Computed values

lithium hexafluorohafnate (Li2HfF6) (space group P-31m, #162) | DFT (r2SCAN) | calculated density: 5.20 g/cc | cohesive energy Ec: 5.36 eV/atom
CsBaAs (space group P63/mmc, #194) | r2SCAN+rVV10 | calculated density: 5.35 g/cc | cohesive energy Ec: 3.01 eV/atom